Calculated properties

Compound  Symmetry  System  Theory  Remark  Result
reaction Hf(N(CH3)2)4* + H* → Hf(N(CH3)2)3* + HN(CH3)2* on Hf/N-terminated HfN(100)  -  -  RPBE//rev-vdW-DF2  this method puts whole depositions too far uphill  reaction energy (each species adsorbed separately) -0.02 eV
transfer of one H atom from adsorbed cyclo[CCHCHCHCH] to the surface, giving cyclo[CCCHCHCH]*, on the aluminum-terminated (10-11) facet of Ni2Al3  -  -  r2SCAN+rVV10//rev-vdW-DF2  the same calculation in rev-vdW-DF2 missed its lab check; the barrier may be far too high, as the path may not begin at the reactant's lowest pose  activation barrier from the adsorbed reactant 1.30 eV
β-Si3N4(0001) with 6.0 F and 6.0 NH per nm², after replacing 2.0 N per nm² by 3 F each  -  reaction N(surface) + 3 HF(g) → 3 F(surface) + NH3(g), 1.50 nm² cell  r2SCAN+rVV10  not checked against measurements; a rebuilt layer, which a real surface needn't reach  mean reaction energy (from 1.3 per nm² up to this coverage) -2.68 eV
Al2SbAs  P-4m2  Fe on Al's site, an ordered alloy  DD-RSH-CAM  may be too deep; this method missed its lab check on levels  zero phonon line (electron capture at charge 0) 0.97 eV; relaxation energy (electron capture at charge 0) 0.14 eV; mean phonon energy (electron capture at charge 0) 37 meV; lower bound on the Huang Rhys factor (electron capture at charge 0) 4.0; classical barrier to nonradiative capture (electron capture at charge 0) 1.16 eV; emission peak if radiative (electron capture at charge 0) 0.82 eV
C2H6 on the Al/Cu-terminated (101) facet of the θ phase of CuAl2  -  -  r2SCAN+rVV10//rev-vdW-DF2  the same calculation in rev-vdW-DF2 missed its lab check on binding energies  harmonic free energy of adsorption at 10 Pa (200 °C) 0.73 eV; harmonic free energy of adsorption at 10 Pa (300 °C) 0.91 eV; harmonic free energy of adsorption at 10 Pa (400 °C) 1.08 eV
α-alumina  No. 167  molybdenum substituting for aluminum (Mo_Al), charge +2, spin 1/2, about C1 symmetry, nucleus: Al with 6 O at 1.85 to 1.98 Å, 3.57 Å from the atom with the most spin  DD-PBE0 on HSE06 geometries  -  quadrupole coupling eQVzz/h of ²⁷Al -1.76 MHz; net spin on the atom (in its Voronoi cell) 0.003 electrons
germanium (Ge)  -  vacancy–fluorine defect pair (V_Ge–F_i), at the measured lattice, charge 0, spin 1/2, about Cs symmetry, nucleus: Ge with 3 Ge at 2.46 to 2.57 Å and 1 F at 2.82 Å, 3.75 Å from the atom with the most spin, mean of 2 alike  DFT-HSE06  sensitive to the k-mesh  net spin on the atom (in its Voronoi cell) 0.015 electrons; net s spin on the atom (in its PAW sphere) 0.005 electrons; net d spin on the atom (in its PAW sphere) 0.001 electrons
gaseous TeCl(OtBu)⁺  -  doublet, cation of: (tert-butoxo)chlorotellurium  ωB97X-D3(BJ)  -  zero-point energy 3.468 eV